rock salt MgO, Rh incorporated on the Mg sublattice (Rh_Mg), spin magnetic moments of 0 and 1 μB in charge states +1 and 0, respectively by HISS + one-dimensional multiphonon theory with HSE06 coupling (remark: from an extrapolated curve; other routes probably dominate; depends on where the coupling is taken; such values missed their lab check badly, and real capture can be far faster) -> direct nonradiative multiphonon electron capture cross section at T = 300 K, initial charge state +1 2.4e-17 cm²
c-Si, substitutional Sb atom adjacent to a substitutional C atom (Sb_Si–C_Si), spin magnetic moments of 0 and 1 μB in charge states +1 and 0, respectively by HSE06 + one-dimensional multiphonon theory (remark: the pair isn't bound at some charges; from an extrapolated curve; near or past the s-wave limit, so it only shows fast capture; such values missed their lab check badly, and real capture can be far faster) -> direct nonradiative multiphonon electron capture cross section at T = 300 K, initial charge state +1 4.4e-13 cm², direct nonradiative multiphonon electron capture cross section at T = 150 K, initial charge state +1 8.1e-13 cm², direct nonradiative multiphonon electron capture cross section at T = 450 K, initial charge state +1 3e-13 cm², direct multiphonon rate coefficient for electron capture at T = 300 K into the defect with initial charge q = +1 9.2e-06 cm³/s, E_a of the electron capture cross section around 300 K, defect initially in charge state +1 -0.02 eV
β-Si3N4 [P63/m], C on Si's site next to Hf on Si's site, net spin 1 μB at charge +1 and 0 μB at charge 0, in a metastable form at charge +1 by HSE06 + one-dimensional multiphonon theory (remark: from an extrapolated curve; such values missed their lab check badly, and real capture can be far faster) -> σ_p(T = 300 K) for direct multiphonon capture of a hole at a defect of charge 0 7.1e-16 cm², σ_p(T = 150 K) for direct multiphonon capture of a hole at a defect of charge 0 2.3e-16 cm², σ_p(T = 450 K) for direct multiphonon capture of a hole at a defect of charge 0 1.2e-15 cm², C_p (300 K, direct multiphonon capture, defect charge q = 0 before capture) 8.2e-09 cm³/s, thermal activation energy of σ_p near 300 K, hole capture by the defect in charge state 0 0.04 eV
monoclinic HfO2, Li interstitial adjacent to Ti incorporated on the Hf sublattice (Li_i–Ti_Hf), spin magnetic moments of 1 and 0 μB in charge states +2 and +1, respectively by HISS + one-dimensional multiphonon theory with HSE06 coupling (remark: the same atoms are lower as another defect; the host also self-traps holes; such values missed their lab check badly, and real capture can be far faster) -> σ_p(T = 300 K) for direct multiphonon capture of a hole at a defect of charge +1 9e-20 cm²
InGaZnO4 [P2/m, No. 10], W incorporated on the In sublattice adjacent to antisite Ga on the Zn sublattice (W_In–Ga_Zn), cation-ordered structure, In site coordinated by 6 O, average distance 2.19 Å, total magnetic moment 1 μB for q = +3 and 2 μB for q = +2 by DD-r2SCAN + one-dimensional multiphonon theory with HSE06 coupling (remark: the pair isn't bound at some charges; the carrier changes its orbital on the way; from an extrapolated curve; near or past the s-wave limit, so it only shows fast capture; such values missed their lab check badly, and real capture can be far faster) -> direct nonradiative multiphonon electron capture cross section at T = 300 K, initial charge state +3 3.8e-13 cm²
monoclinic ZrO2 [P21/c, No. 14], Mg incorporated on the Zr sublattice (Mg_Zr), spin magnetic moments of 1 and 0 μB in charge states -1 and -2, respectively by r2SCAN + one-dimensional multiphonon theory with HSE06 coupling (remark: one charge is never the lowest (negative U); the host also self-traps holes; from an extrapolated curve; near or past the s-wave limit, so it only shows fast capture; such values missed their lab check badly, and real capture can be far faster) -> σ_p(T = 300 K) for direct multiphonon capture of a hole at a defect of charge -2 9.8e-13 cm²
corundum (Al2O3), Ge incorporated on the Al sublattice (Ge_Al), spin magnetic moments of 1 and 0 μB in charge states -2 and -3, respectively by HISS + one-dimensional multiphonon theory with HSE06 coupling (remark: one charge is never the lowest (negative U); one vibration describes it poorly; depends on where the coupling is taken; such values missed their lab check badly, and real capture can be far faster) -> direct nonradiative multiphonon electron capture cross section at T = 300 K, initial charge state -2 3.1e-20 cm²
4H-SiC [P63mc], Mg on Si's site next to interstitial H, on the quasi-cubic site of Si, net spin 1 μB at charge 0 and 0 μB at charge -1 by DD-r2SCAN + one-dimensional multiphonon theory with HSE06 coupling (remark: from an extrapolated curve; near or past the s-wave limit, so it only shows fast capture; such values missed their lab check badly, and real capture can be far faster) -> σ_p(T = 300 K) for direct multiphonon capture of a hole at a defect of charge -1 1.5e-14 cm²
cubic GaSb, antisite Ga on the Sb sublattice (Ga_Sb), spin magnetic moments of 1 and 0 μB in charge states -1 and -2, respectively by HSE06 + one-dimensional multiphonon theory (remark: depends on the cell's size; other routes probably dominate; such values missed their lab check badly, and real capture can be far faster) -> direct nonradiative multiphonon electron capture cross section at T = 300 K, initial charge state -1 3.5e-21 cm², direct nonradiative multiphonon electron capture cross section at T = 150 K, initial charge state -1 6e-24 cm², direct nonradiative multiphonon electron capture cross section at T = 450 K, initial charge state -1 5e-20 cm², direct multiphonon rate coefficient for electron capture at T = 300 K into the defect with initial charge q = -1 2.2e-13 cm³/s, E_a of the electron capture cross section around 300 K, defect initially in charge state -1 0.20 eV
wurtzite AlN [P63mc], Ti on Al's site next to interstitial H, net spin 0 μB at charge +2 and 1 μB at charge +1, in a metastable form at charge +1 by r2SCAN + one-dimensional multiphonon theory with HSE06 coupling (remark: one charge is never the lowest (negative U); the pair isn't bound at some charges; from an extrapolated curve; other routes probably dominate; depends on where the coupling is taken; such values missed their lab check badly, and real capture can be far faster) -> direct nonradiative multiphonon electron capture cross section at T = 300 K, initial charge state +2 9.2e-18 cm²
wurtzite ZnO [P63mc, No. 186], O vacancy adjacent to In incorporated on the Zn sublattice (V_O–In_Zn), spin-polarized, total moment 0 μB at charge state +3 and 1 μB at charge state +2, not the lowest-energy structure but a metastable one at charge state +3 by HISS + one-dimensional multiphonon theory with HSE06 coupling (remark: one charge is never the lowest (negative U); the pair isn't bound at some charges; one vibration describes it poorly; from an extrapolated curve; such values missed their lab check badly, and real capture can be far faster) -> direct nonradiative multiphonon electron capture cross section at T = 300 K, initial charge state +3 4.1e-14 cm²
wurtzite GaN [P63mc], As on N's site next to As on N's site, net spin 1 μB at charge +1 and 0 μB at charge 0 by HSE06 + one-dimensional multiphonon theory (remark: other routes probably dominate; such values missed their lab check badly, and real capture can be far faster) -> direct nonradiative multiphonon electron capture cross section at T = 300 K, initial charge state +1 3.6e-23 cm², direct nonradiative multiphonon electron capture cross section at T = 150 K, initial charge state +1 2.4e-24 cm², direct nonradiative multiphonon electron capture cross section at T = 450 K, initial charge state +1 3.7e-22 cm², direct multiphonon rate coefficient for electron capture at T = 300 K into the defect with initial charge q = +1 9.3e-16 cm³/s, E_a of the electron capture cross section around 300 K, defect initially in charge state +1 0.14 eV
zinc blende ZnS [F-43m, No. 216], Zn vacancy (V_Zn), spin magnetic moments of 0 and 1 μB in charge states 0 and -1, respectively by HISS + one-dimensional multiphonon theory with HSE06 coupling (remark: one charge is never the lowest (negative U); one vibration describes it poorly; from an extrapolated curve; other routes probably dominate; such values missed their lab check badly, and real capture can be far faster) -> σ_p(T = 300 K) for direct multiphonon capture of a hole at a defect of charge -1 5.3e-21 cm²
rutile (TiO2), Au incorporated on the Ti sublattice (Au_Ti), total magnetization 1 μB (charge 0) and 0 μB (charge -1), defect in a metastable atomic configuration at charges 0 and -1 by r2SCAN + one-dimensional multiphonon theory with HSE06 coupling (remark: one charge is never the lowest (negative U); depends on the cell's size; the host also self-traps holes; a lower state was found; other routes probably dominate; depends on where the coupling is taken; such values missed their lab check badly, and real capture can be far faster) -> σ_p(T = 300 K) for direct multiphonon capture of a hole at a defect of charge -1 1.7e-20 cm²
rutile GeO2 [P42/mnm], Mo on Ge's site, net spin 0 μB at charge +2 and 1 μB at charge +1 by DD-r2SCAN + one-dimensional multiphonon theory with HSE06 coupling (remark: other routes probably dominate; such values missed their lab check badly, and real capture can be far faster) -> σ_p(T = 300 K) for direct multiphonon capture of a hole at a defect of charge +1 7.4e-22 cm²
h-BN [P63/mmc, No. 194], antisite B on the N sublattice (B_N), spin magnetic moments of 0 and 1 μB in charge states 0 and -1, respectively by r2SCAN + one-dimensional multiphonon theory with HSE06 coupling (remark: other routes probably dominate; depends on where the coupling is taken; such values missed their lab check badly, and real capture can be far faster) -> direct nonradiative multiphonon electron capture cross section at T = 300 K, initial charge state 0 1.4e-22 cm²